Crystal; Symmetry; Functional; Result
ordered LiVSe0.5S1.5; Pmc21, no. 26; an independent-particle absorption spectrum (r2SCAN+rVV10, shifted to HSE06's gap); "photovoltaic efficiency limit for an absorber thickness of 30 nm 23.3 %; theoretical blueshift of the optical absorption onset from the electronic band gap 0.03 eV; birefringence (λ = 589 nm) 1.407; refractive index at 589 nm 2.92"
Li2NbVS4; Pmma; an independent-particle absorption spectrum (r2SCAN+rVV10, shifted to HSE06's gap); "photovoltaic efficiency limit for an absorber thickness of 30 nm 17.0 %; theoretical blueshift of the optical absorption onset from the electronic band gap 0.28 eV; birefringence (λ = 589 nm) 1.548; refractive index at 589 nm 3.76"
CuCaO2; Cmcm, no. 63; an independent-particle absorption spectrum (r2SCAN+U+rVV10); photovoltaic efficiency limit for an absorber thickness of 30 nm 13.5 %